Compound & Space group & Case & Functional & Remark & Result \\
\hline
In-Ga-O in the amorphous phase (In:Ga at. ratio 2:1) & - & O atom (bonded to 3 In and 1 Ga; 3.12 Å from the defect) at interstitial H (charge +1; as a hydroxyl; nearest metals In at 2.5 Å, In at 2.6 Å, Ga at 2.6 Å, In at 3.0 Å and In at 3.3 Å) & r²SCAN & such values missed their lab check; a learned potential made the glass & electric quadrupole coupling constant C_Q of the O-17 nucleus -1.85 MHz; quadrupolar asymmetry 0.64 \\
N substituting for one Ti atom in the outermost layer of the Si/Ti-terminated C54-TiSi$_{2}$(131) surface & - & axes a < b < c, N relaxes off the site & rev-vdW-DF2 & metastable, as the impurity lies lower away from the site & shortest N–Ti distance 2.20 Å \\
reaction Ni(EtCp)* → Ni(cyclo[C(CHCH3)CHCHCHCH])* + H* on Ni/Si-terminated NiSi(010) (axes b < a < c) & - & - & harmonic transition-state theory on optB88-vdW//rev-vdW-DF2 & the same calculation in rev-vdW-DF2 missed its lab check on barriers; a bond is so stretched that an adsorbate may be little more than its pieces; the barrier may be too low, as DFT didn't follow the whole path & log₁₀(k_−1/s⁻¹), reverse step, per site with θ = 1 for each reacting adsorbate, T = 300 °C 4.4 \\
surface fragment Al(Me-amd)Cl$_{2}$ on the Al/Co-terminated (110) face of CoAl & - & Me-amd: N,N'-dimethylacetamidinate & rev-vdW-DF2 & this method missed its lab check on binding energies & ΔG$_{ads}$ (harmonic approximation, 300 °C, 10 Pa) -0.09 eV; ΔG$_{ads}$ (harmonic approximation, 400 °C, 10 Pa) 0.23 eV \\
the product complex of the gas-phase ligand exchange PtH(CH3)(cod) + BH3 → PtH2(cod) + BH2CH3 & - & singlet; cod: 1,5-cyclooctadiene & ωB97X-D3(BJ) & - & r_Pt–C (bond cleaved in the reaction) 3.47 Å; Pt-C Mayer bond order (bond broken by the reaction) 0.00; r_B–H (bond cleaved in the reaction) 1.33 Å; B-H Mayer bond order (bond broken by the reaction) 0.56; d(Pt–H) for the bond formed by the reaction 1.82 Å; Mayer bond order of the Pt–H bond formed in the reaction 0.36 \\
transition state for the gas-phase protolysis reaction TaCl$_{5}$ + HBr → TaBrCl$_{4}$ + HCl & - & singlet path & ωB97X-D3(BJ) & - & incipient H–Cl bond distance 1.59 Å; Mayer bond order of the forming H-Cl bond 0.41 \\
subsurface F_i at the Si-terminated hexagonal MoSi$_{2}$(10$\bar{1}$1) surface & - & the most weakly bound atom of an adsorbed layer of 5.6 F atoms/nm² (4 per cell), with the others left on the surface, most stable site up to 2.15 Å deep & rev-vdW-DF2 & metastable, as a structure with a displaced host atom lies lower & F height above the topmost atoms of the clean surface -2.11 Å; shortest F–Si distance 1.76 Å; shortest F–Mo distance 2.05 Å; nearest-neighbor F–F distance between this atom and the rest of the layer 4.00 Å; Bader charge of the fluorine atom -0.96 e \\
free-standing (001) slab of monoclinic (P21/c) HfO$_{2}$ with 6 cation layers & - & 2×1 cell, bare, doped with 1 Ta for Hf and 1 N for O per 53 Å² cell, dopants in the second cation layer & PBEsol on r2SCAN+rVV10 geometries & the same calculation in r2SCAN+rVV10 missed its lab check & segregation energy from the film center, negative if favorable -0.105 eV per Ta \\
baddeleyite (ZrO$_{2}$) & - & O-site N complexed with Zr-site Ge, charge +3, on the O site with 3 Zr at 2.05 to 2.16 Å, atom: Ge with 4 O at 1.82 to 1.90 Å and 1 N at 1.89 Å, part of the defect & HSE06 ΔSCF on r2SCAN geometries & such values missed their lab check & ΔE$_{B}$(Ge 2p) relative to Ge_Zr (q = 0) 0.70 eV \\
Zr4Al3 & P6/mmm & O at a vacancy of Al near Al on Zr's site, replacing one 2d Zr atom & r²SCAN & - & O offset from the closest perfect-lattice Al site 1.57 Å \\
H-terminated Ge(110) except at the reaction site & - & reaction F* + H* → HF(g) (recombinative desorption) at two bonded surface atoms (Ge-F and Ge-H), 1.36 nm² cell & transition-state theory on r2SCAN+rVV10 & this method missed its lab check on barriers & log10 of the rate constant in s⁻¹ at 300 °C -4.7; log10 of the rate constant in s⁻¹ at 400 °C -2.0; log10 of the rate constant in s⁻¹ at 500 °C -0.1 \\
bare GaN(10-10) & - & band of the antisymmetric Ga-N stretch of N bonded to three Ga and Hf (the 2nd highest in wavenumber of 3 such; 2 modes per cell) at the reacting site after the step Hf(NMe2)4 → Hf(NMe2)3* + NMe2*, 1.0 nm² cell & r2SCAN+rVV10 & the product may have lower forms & harmonic vibrational frequency of the band's lowest mode 599 cm-1; upper end of the band's harmonic frequency range 629 cm-1; harmonic wavenumber for polarization perpendicular to the surface 601 cm-1; harmonic frequency ω as probed by a surface-parallel IR field 608 cm-1 \\